DFT-PBEsol gives SrMgAuAg in R3m a Debye temperature ΘD from the average sound velocity of 201.3 K. SevenNet-l3i5 (machine-learned potential) gives Ti3Ni4Ge2SnSi in Imm2 a Debye temperature ΘD from the average sound velocity of 289.8 K. MACE-MPA-0 (machine-learned potential) gives Sc₄TiMnNi₆ in P3̄m1 a Debye temperature ΘD from the average sound velocity of 383.6 K. MACE-MPA-0 (machine-learned potential) gives Na₂MnBr₂Cl₂ in Pmm2 a Debye temperature ΘD from the average sound velocity of 201.2 K. DFT-PBEsol predicts that Ti₅O₂ in C2/c has a Debye temperature ΘD from the average sound velocity of 585.1 K. DFT-PBEsol gives MgCdZn₂Te₄ in P3m1 a Debye temperature ΘD from the average sound velocity of 186.5 K. PET-OMat-S (machine-learned potential) gives In₃GaNAs₃ in Cm a Debye temperature ΘD from the average sound velocity of 259.0 K. PET-OMAD-S (machine-learned potential) gives Sn₃Si₂C in Cm a Debye temperature ΘD from the average sound velocity of 261.4 K.